First-principles data

According to PBE, ordered Si0.5Ge0.5 (P3m1, trigonal) has a lattice constant a of 3.969 Å, a lattice constant c of 9.715 Å, a density of 3.785 g/cm³, a mean distance to the nearest neighbour of 2.411 Å and a shortest distance between two atoms other than H of 2.370 Å. According to PBEsol, a ruthenium-for-cobalt substitution in CoCu2 (Fm-3m, cubic) (x_Ru = 12.5%) has a lattice constant a of 5.462 Å, a mean distance from the doped site to its 8 nearest neighbours of 2.442 Å and a change in volume per atom of 1.626 %.